Calculated properties

Within PBEsol, Co2NiCu2 (#44) is found to have a volume of 11 Å³/atom.

Within PBEsol, AuC6 (#191) (pressure: 3 GPa) is found to have a lattice constant a of 4.255 Å, a lattice constant c of 4.994 Å, a density of 5.705 g/cm³, a mean distance to the nearest neighbour of 1.620 Å, a shortest distance from C to its first shell of neighbours of 1.411 Å and a longest distance from C to its first shell of neighbours of 1.422 Å.

Within PBEsol, HfTaNbC3 (P-3m1) (P-3m1 order with 33% unlike pairs) (remark: doubtful: it includes the strain energy of another functional's geometry) is found to have an energy relative to the P3m1 order of 2.158 meV/atom.

PtNiAl3 (#156) was studied in PBE, where its elastic constant C33 equals 285.7 GPa and its elastic constant C44 equals 81.93 GPa.

Within PBE, CuAlTe2 (I-42d) is found to have a mean electron effective mass of 0.10 m_e.

Within EAM (force field), FePtPdNi (#47) (-1.2% isotropic strain within the (010) plane) is found to have an energy relative to the unstrained cell of 2.162 meV/atom and a mean in-plane stress, positive in tension of -2.296 GPa.

TiSi (#65) (-0.8% [001] uniaxial strain) was studied in PBEsol, where its density of states within about 0.2 eV of the Fermi level equals 0.572 states/eV per atom, its energy relative to the unstrained cell equals 0.471 meV/atom and its uniaxial stress, positive in tension equals -1.381 GPa.

La2CrO4 (#139) was studied in PBEsol, where its volume equals 13 Å³/atom.

Within EAM (force field), MgPb (#51) (+3% biaxial strain parallel to (001), zero out-of-plane strain) (remark: doubtful: it relaxed to a cell whose proportions differ from the given one's by over 8%) is found to have a lowest optical phonon at the zone centre (negative if imaginary) of 36.43 cm⁻¹.

NaBiS2 (P4/mmm) was studied in r²SCAN, where its formation energy equals -0.8 eV/atom.

MoTa2 (#164) was studied in PBEsol (remark: without LO-TO splitting), where its highest zone-center phonon frequency equals 203 cm-1.

Within r²SCAN, SrBi2TiO6 (#123) is found to have a volume of 16 Å³/atom.

Ge5C7 (#156) was studied in rVV10, where its lattice constant a equals 2.980 Å, its lattice constant c equals 18.62 Å, its density equals 5.187 g/cm³, its mean distance to the nearest neighbour equals 1.825 Å, its shortest distance from Ge to its first shell of neighbours equals 1.915 Å and its longest distance from Ge to its first shell of neighbours equals 2.580 Å.

Within r²SCAN, SnBeSe2 (#166) is found to have a formation energy of -0.3 eV/atom.

SnGeO4 (Cmmm) (+0.75% shear strain between [010] and [001]) was studied in PBEsol, where its energy relative to the unstrained cell equals 0.136 meV/atom and its shear stress equals 0.516 GPa.

TiTaAl2 (Pmmm) (at 3 GPa) was studied in PBEsol, where its volume equals 16 Å³/atom.

AgCu2Sn (Amm2) (-1.5% biaxial strain in the (100) plane) was studied in PBEsol, where its longest distance from Cu to its first shell of neighbours equals 2.965 Å.

Within PBEsol+D3(BJ), rock-salt LuBi (Fm-3m) (+1.6% uniaxial strain along [111]) is found to have a density of states within about 0.2 eV of the Fermi level of 0.154 states/eV per atom, a mean Fermi velocity of 7.985 10⁵ m/s, an energy relative to the unstrained cell of 1.444 meV/atom and a uniaxial stress, positive in tension of 1.052 GPa.

Within PBEsol, NiPtCo (P3m1) (remark: not the ground state; doubtful) is found to have a formation energy of 0.0 eV/atom.

ordered Ta0.5Nb0.5C (#187) (+2.25% biaxial strain parallel to (10-10), zero out-of-plane strain) was studied in r²SCAN (remark: doubtful: it includes the strain energy of another functional's geometry), where its energy relative to the unstrained cell equals 8.212 meV/atom.

Within MACE-MPA-0 (machine-learned potential), BiPb2NbO6 (#38) is found to have a lowest optical phonon at the zone centre (negative if imaginary) of 46.76 cm⁻¹.

CuPt-ordered GaP0.5As0.5 (#160) was studied in PBEsol, where its elastic Debye temperature equals 377.7 K.

ordered Hf0.5Zr0.5O2 (#7) (-4.5% isotropic strain within the (001) plane) was studied in PBEsol, where its volume equals 10 Å³/atom.

In2GaTe2Se (#71) (pressure: 1 GPa) was studied in r²SCAN, where its density of states within about 0.2 eV of the Fermi level equals 0.337 states/eV per atom.